Task: estimate the r2SCAN on HSE06 geometries result for Fe on Ga's site next to a vacancy of N in wurtzite GaN [P63mc] (charge +1, spin 5/2, about Cs symmetry, nucleus: Ga with 4 N at 1.94 to 1.96 Å, 3.19 Å from the atom with the most spin, mean of 2 alike).
Answer: CQ(⁶⁹Ga) 6.80 MHz and net unpaired spin inside the atomic Voronoi polyhedron 0.011 electrons